ZrNBr (space group R-3m) by QSGW -> theoretical band gap 3.20 eV
LiRhS2 (space group P-3m1) by HSE06 -> theoretical band gap 1.96 eV
ordered AlP0.75As0.25 (space group P-4m2), uniaxial [100] strain of +0.8% by MN12-SX -> theoretical band gap 2.15 eV
Sc3C2 (space group P-3m1), under 5 GPa pressure by WC -> theoretical band gap 0.00 eV
LaPdPb2Si (space group I4mm), lattice fixed to that of LaPdGe2Si by PBEsol -> theoretical band gap 0.00 eV
ordered Mg0.5Zn0.5Lu (space group P4/mmm) by HSE06 -> theoretical band gap 0.00 eV
Cs3KAu2P2 (space group Pm) by PBEsol -> theoretical band gap 0.69 eV
CaZnO2 (space group P4/mmm) by OFR2 -> theoretical band gap 0.00 eV